wurtzite GaN with Zn on 12.5% of the cation sites and Ge on 12.5% of the cation sites (stress-free, one quasi-random Ga36Zn6Ge6N48 cell) was studied in LDA (remark: not checked against measurements), where its longitudinal sound velocity v_33^D equals 7.94 km s⁻¹. Within r2SCAN, wurtzite-type GaN with lutetium substituted on 33.3% of the cation sites ((0001) growth plane, +2% biaxial strain, disorder represented by a single quasi-random Ga₃₂Lu₁₆N₄₈ supercell) (remark: not checked against measurements) is found to have a longitudinal sound velocity v_33^D of 5.61 km s⁻¹. Within HSE06, wurtzite GaN with Li on 8.33% of the cation sites and Zr on 16.7% of the cation sites (stress-free, one quasi-random Ga36Zr8Li4N48 cell) (remark: not checked against measurements) is found to have a longitudinal sound velocity v_33^D of 6.93 km s⁻¹. wurtzite ZnO doped with Ce (2.08% of cation sites), charge-compensated by cation vacancies (2.08% of cation sites) (zero pressure, one Zn₄₆CeO₄₈ SQS) was studied in LDA (remark: not checked against measurements), where its longitudinal sound velocity v_33^D equals 6.41 km s⁻¹.